At the r2SCAN level, Cs2Rb2HgSb2 (No. 166) shows a mean electron mass of 0.29 m_e. At the r2SCAN level, ZrTa6C7 (No. 12) (+2% biaxial strain in the (001) plane) shows a longest distance from Zr to its first shell of neighbours of 2.336 Å and a strain normal to the (001) plane of -1.207 %.